When a boron-on-silicon substitution (BSi) in 3C-CSi in F-43m, No. 216 (q = -1, without phonon-carrier scattering) is calculated with HSE06 (partly with r2SCAN force constants) + T-matrix and Boltzmann transport (remark: the same calculation in r2SCAN missed its lab check on dopants that give free carriers; the defect's scattering is probably a little low), the kL (300 K, defect conc. 1e17 cm⁻³) is 541 W m⁻¹ K⁻¹, the lattice thermal conductivity at 300 K for a defect concentration of 1 × 10¹⁸ cm⁻³ is 540 W m⁻¹ K⁻¹, the phononic thermal conductivity at 300 K with 1 × 10¹⁹ defects per cubic centimetre is 525 W m⁻¹ K⁻¹, the lattice heat conductivity for 1 × 10²⁰ defects per cubic centimetre at 300 K is 438 W m⁻¹ K⁻¹ and the lattice part of the thermal conductivity at 300 K with 1 × 10²¹ defects per cm³ is 255 W m⁻¹ K⁻¹.